First-principles data

cubic In2 Li1 Ru1 (space group Fm-3m, No. 225) | r2SCAN + Boltzmann transport with electron-phonon scattering (remark: this method missed its lab check on Hall coefficients for a constant mean free path) | initial slope dρ_H/dB of the ordinary Hall resistivity at 295 K (negative if electron-like) 0.488 ×10⁻¹⁰ m³/C | phonon-limited Hall mobility μ_H at 295 K 4.3 cm²/(V s)
N_O defect in a-In-Ga-O (In/Ga = 1/1), local environment of the original O: three Ga–O bonds (1.89, 1.92, 2.20 Å), one In–O bond (2.16 Å) | HSE06 (relaxed in HSE06) (remark: a learned potential made the glass; not checked against measurements, and a related check on crystals missed; one site in one model; includes a lasting rearrangement of the glass) | correlation energy U including structural relaxation -0.36 eV
a-InGaZnO (In:Ga:Zn = 1:1:4), O atom (bonded to 1 In and 2 Zn; to 1 In and 3 Zn without the defect; 3.51 Å from the defect) at interstitial H (charge +1; as a hydroxyl; nearest metals Zn at 2.5 Å, In at 2.6 Å, Ga at 2.7 Å, In at 2.8 Å and Zn at 2.9 Å) | HSE06 on r2SCAN geometries (remark: such values missed their lab check; a learned potential made the glass) | ¹⁷O quadrupolar coupling constant C_Q 3.56 MHz
clean CoSi2(111) with the surface stacking sequence Si/Co/Si, C atom (bonded to 3 H and Al; one of 2 alike) of intact adsorbed AlMe2(OiPr), adsorbed at a surface density of 0.91 × 10¹⁴ per cm² | PBEsol ΔSCF on r2SCAN+rVV10 geometries (remark: not checked against measurements; at best metastable, as a reacted form is lower) | ΔBE (C 1s, adsorbate-free surface WF added) vs. C bonded to 3 H and Al in the gas-phase DMAI monomer, AlMe2(OiPr) -1.71 eV
gas-phase addition pathway from MoO2Br2 + CH4 to Mo(CH3O)(OH)Br2 | ωB97X-D3(BJ) | activation entropy at 298 K and 1 bar relative to the separated reactants on the singlet surface -137.2 J/(mol K) | zero-point energy of the singlet transition state relative to the separated reactants 0.7 kJ/mol
gas-phase reaction SiH3CH3 → CH3 + SiH3 | a collision-limit estimate on PBE0-D3(BJ) with Lindemann falloff (remark: not checked against measurements) | log k upper limit (base 10, k in s⁻¹) at 300 °C and 100 Pa N2 -15.0
NiAs-type IrSn | RPBE (remark: not checked against measurements) | A_FS (sum of spin-up and spin-down) 26.8 Å⁻² | mean Fermi velocity v_F 8.56 ×10⁵ m/s | N(E_F) 0.415 states/(eV atom)
a free-standing (100) film of 10 cation layers cut from tetragonal (P42/nmc) ZrO2, indexed on a 3.6 × 3.6 × 5.2 Å cell, bare | r2SCAN+rVV10 (remark: not checked against measurements; it may have no barrier to the lower form; only metastable; the k-mesh can miss a band edge) | average bulk-based EA of the two surfaces 2.42 eV
reaction Ru(dmpd)* + O* → Ru(CH3C(CH)CHC(CH2)CH3)* + OH* on Ru(10-15), dmpd: 2,4-dimethylpentadienyl | harmonic transition-state theory on rev-vdW-DF2 (remark: this method missed its lab check on barriers) | log₁₀(k_1/s⁻¹), forward step, per site with θ = 1 for each adsorbed reactant, T = 200 °C -3.7 | log₁₀(k_1/s⁻¹), forward step, per site with θ = 1 for each adsorbed reactant, T = 300 °C -0.8 | log₁₀(k_1/s⁻¹), forward step, per site with θ = 1 for each adsorbed reactant, T = 400 °C 1.2 | lg(k_rev/s⁻¹) at 300 °C, site-normalised, unit coverages -1.8
Ti at the Σ5 (310)[001] symmetric tilt grain boundary in bcc Mo, substituting for Mo, 3.19 solute atoms per nm² | r2SCAN + Landauer transport (remark: this method missed its lab check on pure metals' clean boundaries; the solute hardly binds there; the solute's site lies off the boundary plane; may not be converged) | solute contribution to the specific grain boundary resistance 0.127 fΩ m² | specific resistance 0.796 fΩ m² | mean electron reflection probability 49.4 % | specific Landauer conductance (per unit area) 0.6209 ×10¹⁵ S/m²
Si(111) with every top Si atom bearing a single H, etch step I2(g) → I (on its neighbour I) + I (on the site's own Ge), with the surface's Ge-I parted, which frees I2 (the first reaction of I2 near the Ge-Si back bond of (*Si)GeI3), 1.15 nm² surface cell | r2SCAN+rVV10 | I-I distance at the transition state, a bond that the reaction breaks 2.97 Å | lower bound on the imaginary-mode wavenumber of the transition state 120 cm^-1
surface reaction cyclo[CH(SiCl2)CHCHCHCH]* → cyclo[CH(SiCl)CHCHCHCH]* + Cl* on a CsCl-type RuSi(110) surface terminated by both Ru and Si | RPBE//rev-vdW-DF2 (remark: not checked against measurements) | reaction energy E_rxn, non-interacting separate adsorbates 0.29 eV
dissociation of adsorbed NH3 into adsorbed NH2 and H on the Ir(111) surface precovered with 1.2 MeCp ligands per nm², surface cell area 1.61 nm² | RPBE//rev-vdW-DF2 (remark: the clean surface's cell may differ in width) | change in transition-state energy from the clean surface, with both energies relative to the gas 0.15 eV
pair of neutral Li and Al atoms in vacuum, pair energy minus the sum of the isolated-atom energies, lowest state found | scalar-relativistic r2SCAN (remark: not checked against measurements) | interatomic potential at 0.25 Å 641.9 eV | interatomic potential at 0.3 Å 457.6 eV | interatomic potential at 0.35 Å 342.3 eV | interatomic potential at 0.4 Å 259.8 eV | interatomic potential at 0.45 Å 197.4 eV | interatomic potential at 0.5 Å 150.3 eV
pair of neutral Ar and Ru atoms in vacuum, Φ = V/V_C, with V_C the bare-nucleus Coulomb repulsion, lowest electronic state found | scalar-relativistic r2SCAN (remark: not checked against measurements) | screening function at r = 0.25 Å 0.185 | screening function at r = 0.3 Å 0.147 | screening function at r = 0.35 Å 0.119 | screening function at r = 0.4 Å 0.0947 | screening function at r = 0.45 Å 0.0763 | screening function at r = 0.5 Å 0.0625
Si0.5Ge0.5(100)-(2×1):H (1 H per dimer atom), reaction Ge-H* + Si2H6 → Ge-SiH2(SiH3)* + H2, 1.22 nm² supercell | r2SCAN+rVV10 (remark: this method missed its lab check on barriers; one random arrangement of the alloy) | activation barrier relative to the adsorbed state 2.00 eV | E_TS relative to the separated reactants 1.64 eV
monoclinic IGZO (space group P2/m, No. 10), V_Zn defect, ordered-cation model, N↑ − N↓ equivalent to 1 μB at q = +1 and 0 μB at q = 0 | HSE06 (remark: one charge is never the lowest (negative U); such energies were too low in their lab check) | vertical optical emission energy, conduction band to defect, charge +1 before capture 0.16 eV | vertical photoionisation energy for electron release from charge state 0 2.99 eV | E_opt (vertical), hole photoionization to the valence band from charge +1 2.86 eV
indium gallium oxide (amorphous, 1 In per 2 Ga), O atom (bonded to 2 In and 1 Ga at 1.86 to 2.21 Å), non-defective cell, melt-quench realization 2 | r²SCAN (remark: such values missed their lab check; a learned potential made the glass; the sign means little, as η is near 1) | ¹⁷O quadrupolar coupling constant C_Q 5.93 MHz | EFG asymmetry parameter η 0.92
AlCl2⁻ formation through loss of neutral SiH3O in DEA to gaseous AlCl2(OSiH3) | CCSD(T)//ωB97X-D3(BJ) (remark: not checked against measurements) | thermochemical threshold E_th(0 K) 3.47 eV
initially bare AlN(10-10), after adsorbing 4.3 HF per nm², 0.93 nm² cell | r2SCAN+rVV10 | Q_Bader (mean) of added H bound to 1 N 0.41 e | d_H-N (avg.), added H bound to 1 N 1.026 Å
amorphous In-Ga-Zn oxide (In:Ga:Zn = 3:1:2), O atom (bonded to 2 In, 1 Ga and 1 Zn at 1.90 to 2.22 Å), defect-free, quenched sample 1 | r²SCAN (remark: such values missed their lab check; a learned potential made the glass) | ¹⁷O quadrupolar coupling constant C_Q 1.82 MHz | EFG asymmetry parameter η 0.62
wurtzite gallium nitride (space group P6_3mc, No. 186), H_i-Ge_Ga, spin state with total moment 1 μB for defect charge +1 and 0 μB for defect charge 0, metastable form of the defect at charge +1 | HISS + one-dimensional multiphonon theory with HSE06 coupling (remark: one charge is never the lowest (negative U); the pair isn't bound at some charges; such values missed their lab check badly, and real capture can be far faster) | direct NMP electron capture cross section, 300 K, charge state +1 3.2e-15 cm² | direct MPE hole capture cross section at 300 K (initial charge 0) 1.9e-17 cm²
bare MgO (100) substrate, Si atom (bonded to N and 3 C) of intact adsorbed SiMe3(NMe2), adsorbed at a surface density of 0.71 × 10¹⁴ per cm² | r2SCAN ΔSCF on r2SCAN+rVV10 geometries (remark: not checked against measurements) | ΔBE(Si 2p3/2) vs. Si bonded to N and 3 C in Me3SiNMe2(g) -0.11 eV | initial-state part of the Si 2p3/2 shift (relative to Si bonded to N and 3 C in gaseous SiMe3(NMe2)) 0.76 eV | final-state (screening) part of the Si 2p3/2 shift (relative to Si bonded to N and 3 C in gaseous SiMe3(NMe2)) -0.87 eV
homogeneous gas reaction in which Ru(CH2CHCH2)2 oxidatively adds SiH2Cl2 to afford RuH(CH2CHCH2)2(SiHCl2) | transition-state theory with Eckart tunneling on PW6B95-D3(BJ)//ωB97X-D3(BJ) (remark: the same calculation in ωB97M-V missed its lab check on rates; in ωB97M-V at 300 °C it's limited by collisions, so only an upper bound; overstated, as the saddle lies below the reactants; may be far slower at low pressure) | log₁₀[k_∞(100 °C)/(cm³ molec⁻¹ s⁻¹)] -9.6 | log₁₀[k_∞(200 °C)/(cm³ molec⁻¹ s⁻¹)] -9.5 | log₁₀[k_∞(300 °C)/(cm³ molec⁻¹ s⁻¹)] -9.5 | log₁₀[k_∞(400 °C)/(cm³ molec⁻¹ s⁻¹)] -9.4